compound  case  method  remark  result
CH2CHCH2 adsorbed on Ni-terminated δ-Ni2Si(100) (axes b < a < c)  slab area 1.05 × 10⁻¹⁴ cm² per cell  rev-vdW-DF2  not checked against measurements; the surface itself rearranges; a forced packing, past saturation  mean energy of formation per adsorbate from CH4(g) and H2(g) at 8.6 per nm² 3.69 eV
IrCl2_ads + H_ads → IrCl_ads + HCl_ads over IrSi(011) with Si termination (cell axes b < a < c)  -  RPBE//rev-vdW-DF2  -  E_act vs. separately adsorbed reactants 0.77 eV